compound; symmetry; case; method; result; expt.
Al2Au2Sn; P3m1, #156; at the lattice parameters of Ga2Au2Sn; OFR2; theoretical energy gap 0.00 eV; -
BaSrAgBi; F-43m, #216; -2% isotropic strain within the (111) plane; LDA; cell volume per atom 31.3 Å3/atom; -
Cd4S2SeTe; Pmm2; -; r2SCAN; cell volume per atom 28.6 Å3/atom; -
Mg3Hg2S5; I-4m2; on the lattice of Mg3Hg2Se5; PBEsol; "harmonic mean of the directional hole effective masses 0.446 m₀; Voigt–Reuss–Hill shear modulus 19.22 GPa; Young's modulus (Voigt–Reuss–Hill average) 47.41 GPa; elastic stiffness constant C11 60.44 GPa; elastic stiffness constant C12 8.24 GPa"; -
Ba4PbO5; I4/m, #87; -; HSE06; "density ρ 6.809 g/cm^3; ⟨d_NN⟩ 2.693 Å; a-axis lattice constant 8.636 Å; c lattice constant 5.471 Å; Pb-site bond length averaged over the 6 nearest neighbours 2.698 Å"; -
NbRh2Zn; Fm-3m, #225; -; WC; "DOS near E_F (about ±0.2 eV) 0.801 states/eV per atom; mean magnitude of the group velocity on the Fermi surface 2.666 10⁵ m/s"; -
Heusler-type Mn3Si; -; -; r2SCAN+SOC; "DOS near E_F (about ±0.2 eV) 0.453 states/eV per atom; max. atomic spin moment m_s 1.703 μ_B; magnitude of the largest atomic orbital magnetic moment 0.016 μ_B"; ordered moment = 0.19 μB (D0_3, for Mn, 4.2 K, B/D sites)
LuScH4F2; I4/mmm, #139; -; r2SCAN; theoretical energy gap 2.82 eV; -